Calculated properties

Compound; Space group; Functional; Result
ScAgRbBr5; C2/c; r²SCAN+rVV10; "electron effective mass along a direction 2° from the reciprocal axis c* 0.86 mₑ; b-axis electron effective mass 2.3 mₑ; effective electron mass at 2° to the a direction 2.5 mₑ"
AlInMgS4; Imma; DFT-r2SCAN; "effective mass of electrons along the crystallographic c axis 0.26 mₑ; electron effective mass along a 0.32 mₑ; b-axis electron effective mass 0.46 mₑ"
CdK2Ge2O6; C222_1; DFT-r2SCAN; "effective mass of electrons along the crystallographic c axis 0.41 mₑ; b-axis electron effective mass 0.43 mₑ; electron effective mass along a 0.46 mₑ"
CsIrTeO6; Imma; DFT-r2SCAN; "electron effective mass along a 0.54 mₑ; effective mass of electrons along the crystallographic c axis 1.3 mₑ; b-axis electron effective mass 3.1 mₑ"
CuLaF5; C2/c; DFT-r2SCAN; "effective mass of electrons along the crystallographic c axis 18 mₑ; effective mass of electrons normal to the (100) plane 22 mₑ; b-axis electron effective mass 32 mₑ"
La3TaO7; P-1; DFT-r2SCAN; "effective mass of electrons along the crystallographic c axis 0.80 mₑ; me* (⊥ ac) 2.4 mₑ; electron effective mass along a 20 mₑ"
LiTlPb2Br6; R3; r²SCAN+rVV10; "in-plane (ab) electron effective mass 1.1 mₑ; effective mass of electrons along the crystallographic c axis 1.2 mₑ"
V2PuHgO8; C2/m; DFT-r2SCAN; "b-axis electron effective mass 14 mₑ; effective electron mass at 2° to the a direction 20 mₑ"